Simulation summary

amorphous InGaZnO$_{4}$, In atom (with a share of the trapped electrons; neighbours O at 2.08, 2.21, 2.29 and 2.58 Å; nearest metal Ga at 2.59 Å; 3.55 Å from the defect) at interstitial H (charge -1; as a hydroxyl; nearest metals Zn at 2.4 Å, Zn at 2.5 Å, Ga at 2.5 Å, Ga at 2.5 Å and In at 2.8 Å) by r2SCAN ΔSCF (remark: not checked against measurements; a learned potential made the glass; metals trap two of the electrons, and in HSE06 such forms are almost never as stable as charge +1; without the cell's charged background, about 0.2 eV higher per unit of positive charge) -> core-level In 3d binding-energy shift (relative to its element's mean in the defect-free film) -0.10 eV